Tl3Fe2S4 (Pnma)
functional: r2SCAN
average QTAIM atomic volume of Tl: 29.7 Å³
average QTAIM atomic volume of Fe: 12.0 Å³
average QTAIM atomic volume of S: 28.3 Å³

Zr4TiFe5 (P4/mmm)
functional: r2SCAN
average QTAIM atomic volume of Zr: 14.7 Å³
average QTAIM atomic volume of Ti: 11.1 Å³
average QTAIM atomic volume of Fe: 18.3 Å³

TlGdMnSe3 (Cmcm)
functional: r2SCAN+rVV10
average QTAIM atomic volume of Tl: 30.5 Å³
average QTAIM atomic volume of Gd: 17.3 Å³
average QTAIM atomic volume of Mn: 13.8 Å³
average QTAIM atomic volume of Se: 34.0 Å³

Ra3Pb(SO4)4 (Pm)
functional: r2SCAN
average QTAIM atomic volume of Ra: 26.6 Å³
average QTAIM atomic volume of Pb: 21.6 Å³
average QTAIM atomic volume of S: 3.5 Å³
average QTAIM atomic volume of O: 15.2 Å³

Ra2CeOsO6 (Fm-3m)
functional: r2SCAN
average QTAIM atomic volume of Ra: 25.4 Å³
average QTAIM atomic volume of Ce: 15.4 Å³
average QTAIM atomic volume of Os: 11.4 Å³
average QTAIM atomic volume of O: 13.0 Å³

C14H9ClN2O2 (P2_1)
functional: r2SCAN+rVV10
average QTAIM atomic volume of C: 9.9 Å³
average QTAIM atomic volume of H: 6.0 Å³
average QTAIM atomic volume of O: 15.6 Å³
average QTAIM atomic volume of N: 15.2 Å³
average QTAIM atomic volume of Cl: 29.4 Å³

Tb5Rh4Ge10 (P4/mbm)
functional: r2SCAN
average QTAIM atomic volume of Tb: 17.0 Å³
average QTAIM atomic volume of Rh: 19.7 Å³
average QTAIM atomic volume of Ge: 19.8 Å³

H2O (C222_1)
functional: r2SCAN+rVV10
average QTAIM atomic volume of H: 1.5 Å³
average QTAIM atomic volume of O: 18.6 Å³

Ti2TeS6 (C2/m)
functional: r2SCAN+rVV10
average QTAIM atomic volume of Ti: 8.9 Å³
average QTAIM atomic volume of Te: 18.0 Å³
average QTAIM atomic volume of S: 26.5 Å³

BaTiPt (P4/nmm)
functional: r2SCAN
average QTAIM atomic volume of Ba: 30.8 Å³
average QTAIM atomic volume of Ti: 12.0 Å³
average QTAIM atomic volume of Pt: 36.8 Å³

Rb2K4Zn2O5 (C2/m)
functional: r2SCAN
average QTAIM atomic volume of Rb: 27.9 Å³
average QTAIM atomic volume of K: 20.3 Å³
average QTAIM atomic volume of Zn: 15.5 Å³
average QTAIM atomic volume of O: 19.2 Å³

Nb2Mn3Co (P6_3/mmc)
functional: r2SCAN
average QTAIM atomic volume of Nb: 15.5 Å³
average QTAIM atomic volume of Mn: 12.9 Å³
average QTAIM atomic volume of Co: 14.1 Å³

Rb4Ba2SnSb4 (Cc)
functional: r2SCAN+rVV10
average QTAIM atomic volume of Rb: 31.7 Å³
average QTAIM atomic volume of Ba: 32.3 Å³
average QTAIM atomic volume of Sn: 28.1 Å³
average QTAIM atomic volume of Sb: 58.2 Å³

LiHfPd6 (P4/mmm)
functional: r2SCAN
average QTAIM atomic volume of Li: 3.3 Å³
average QTAIM atomic volume of Hf: 12.1 Å³
average QTAIM atomic volume of Pd: 17.7 Å³

V2MnRu (Fm-3m)
functional: r2SCAN
average QTAIM atomic volume of V: 10.3 Å³
average QTAIM atomic volume of Mn: 13.3 Å³
average QTAIM atomic volume of Ru: 19.7 Å³

Re3N (P-6m2)
functional: r2SCAN
average QTAIM atomic volume of Re: 13.5 Å³
average QTAIM atomic volume of N: 8.2 Å³